Computed values

When the Ge_Al-Hf_Al complex in alpha-aluminum(III) oxide (charge +1, spin 1/2, about C3 symmetry, nucleus: O with 4 Al at 1.86 to 1.98 Å, 4.91 Å from the atom with the most spin, mean of 3 alike) is calculated with HSE06 (remark: this charge is never the stable one), the ¹⁷O Fermi contact term is -3.63 MHz, the A_dip(¹⁷O) (A∥ = A_iso + 2A_dip) is -0.84 MHz, the ¹⁷O quadrupolar coupling constant CQ is 2.88 MHz, the EFG asymmetry parameter η is 0.43, the spin-up minus spin-down electron count in the atom's Voronoi cell is 0.005 electrons and the p-orbital spin population in the atom's PAW sphere is 0.003 electrons.
When Ca on Zr's site next to a vacancy of O in monoclinic ZrO2 (P21/c) (charge -1, spin 1/2, on the O site with 3 Zr at a mean 2.09 Å, about C1 symmetry, nucleus: O with 4 Zr at 2.16 to 2.27 Å, 2.21 Å from the atom with the most spin) is calculated with DD-PBE0 on HSE06 geometries, the ¹⁷O Fermi contact term is -5.76 MHz, the A_dip(¹⁷O) (A∥ = A_iso + 2A_dip) is -1.37 MHz, the ¹⁷O quadrupolar coupling constant CQ is -0.56 MHz and the spin-up minus spin-down electron count in the atom's Voronoi cell is 0.009 electrons.
We ran PBEsol on HSE06 geometries on Si on Hf's site next to W on Hf's site in monoclinic HfO2 (P21/c) (charge -1, spin 1/2, about C1 symmetry, nucleus: O with 1 Si at 1.67 Å and 2 Hf at 2.11 to 2.19 Å, 4.89 Å from the atom with the most spin) (remark: may be spin-contaminated) and found that its ¹⁷O Fermi contact term is 57.6 MHz, its A_dip(¹⁷O) (A∥ = A_iso + 2A_dip) is 7.54 MHz, its ¹⁷O quadrupolar coupling constant CQ is -3.13 MHz and its spin-up minus spin-down electron count in the atom's Voronoi cell is -0.049 electrons.
When C on O's site next to Cl on O's site in beta-Ga2O3 (C2/m) (charge 0, spin 1/2, on the O site with 3 Ga at a mean 1.91 Å and the O site with 4 Ga at a mean 2.01 Å, about Cs symmetry, nucleus: O with 3 Ga at 1.83 to 1.96 Å, 2.85 Å from the atom with the most spin, mean of 2 alike) is calculated with HSE06 (remark: this charge is never the stable one), the ¹⁷O Fermi contact term is -18.8 MHz, the A_dip(¹⁷O) (A∥ = A_iso + 2A_dip) is -4.25 MHz, the ¹⁷O quadrupolar coupling constant CQ is 6.51 MHz, the EFG asymmetry parameter η is 0.10, the spin-up minus spin-down electron count in the atom's Voronoi cell is 0.026 electrons and the net s-electron spin within the atom's projector augmented-wave sphere is 0.002 electrons.
When N on O's site next to N on O's site in HfZrO4 (Pc) (polar orthorhombic phase, Hf and Zr in alternate (001) planes, charge +3, spin 1/2, on the O site with 2 Hf and 1 Zr at a mean 2.11 Å and the O site with 2 Hf and 2 Zr at a mean 2.19 Å, about C1 symmetry, nucleus: O with 1 Hf at 2.01 Å and 2 Zr at 2.05 to 2.13 Å, 2.89 Å from the atom with the most spin) is calculated with HSE06, the ¹⁷O Fermi contact term is -6.35 MHz, the A_dip(¹⁷O) (A∥ = A_iso + 2A_dip) is -2.46 MHz, the spin-up minus spin-down electron count in the atom's Voronoi cell is 0.014 electrons, the net s-electron spin within the atom's projector augmented-wave sphere is 0.001 electrons and the p-orbital spin population in the atom's PAW sphere is 0.011 electrons.
We ran HSE06 on Hf on Mg's site in MgO (Fm-3m) (charge +1, spin 1/2, about D4h symmetry, nucleus: O with 6 Mg at 2.08 to 2.11 Å, 4.71 Å from the atom with the most spin, mean of 8 alike) and found that its ¹⁷O Fermi contact term is -1.34 MHz, its A_dip(¹⁷O) (A∥ = A_iso + 2A_dip) is -0.21 MHz, its ¹⁷O quadrupolar coupling constant CQ is 0.14 MHz, its EFG asymmetry parameter η is 0.18 and its spin-up minus spin-down electron count in the atom's Voronoi cell is 0.001 electrons.
We ran r²SCAN on HSE06 geometries on Cd on Ge's site in rutile GeO2 (P42/mnm) (charge -1, spin 1/2, about D2h symmetry, nucleus: O with 3 Ge at 1.87 to 1.90 Å, 4.46 Å from the atom with the most spin, mean of 8 alike) (remark: in a test radical the isotropic part was over 25% off the all-electron value) and found that its ¹⁷O Fermi contact term is -2.46 MHz and its A_dip(¹⁷O) (A∥ = A_iso + 2A_dip) is -2.78 MHz.